DFT results

In the lab, SbTeI (phase not stated) shows an optical gap of 1.25 eV (along c, light polarised E parallel to c). GW (G0W0@r²SCAN) predicts that SbTeI (C2/m, No. 12) has a theoretical minimum direct energy gap of 1.81 eV, a quasiparticle renormalization factor Z at the VBM of 0.76, a quasiparticle weight at the conduction band minimum of 0.77, a theoretical band-gap energy (incl. SOC) of 1.29 eV and a theoretical spin-orbit-corrected direct band-gap energy of 1.61 eV.

r2SCAN meta-GGA gives Ca2Zn5Al3 (Ibam, No. 72) an EFG Vzz (Ca) of 1.08 ×10²¹ V/m², an electric field gradient asymmetry η at the calcium nucleus of 0.03, an unsigned quadrupole coupling constant (QCC) of Ca of 1.07 MHz and a max. NQR freq. (Ca) of 0.229 MHz.

r²SCAN+U+rVV10 gives RbMnTiCl6 (C2/c, No. 15) an enthalpy of formation of -1.9 eV per atom.

r2SCAN meta-GGA predicts that DyPtGa (Pnma, No. 62) has a real part of the relative permittivity at 633 nm of -2.4 and an imaginary part of the dielectric constant at a wavelength of 633 nm of 13.

r²SCAN+rVV10 gives CsBeP (C2/m, No. 12) a conduction-band effective mass along b of 0.45 m0, an effective mass of conduction electrons along a direction inclined 14° to the reciprocal lattice vector a* of 0.74 m0 and an electron m* at 14° relative to the c axis of 2.7 m0.

r2SCAN meta-GGA predicts that Ni2Ir (Cmcm, No. 63) has a ρλ along the worst axis of 10.4 ×10⁻¹⁶ Ω m² and a current spin polarization of -4 %.

r2SCAN meta-GGA gives RbK2TbV2O8 (P-3m1, No. 164) an unsigned quadrupole coupling constant (QCC) of K of 0.891 MHz, a max. NQR freq. (K) of 0.446 MHz, an EFG Vzz (V) of -2.66 ×10²¹ V/m², an electric field gradient asymmetry η at the vanadium nucleus of 0.00, an unsigned quadrupole coupling constant (QCC) of V of 3.34 MHz and a max. NQR freq. (V) of 0.716 MHz.

r2SCAN meta-GGA gives TiPd6Cu2 (C2/m, No. 12) an average volume per atom of 14 Å^3/atom.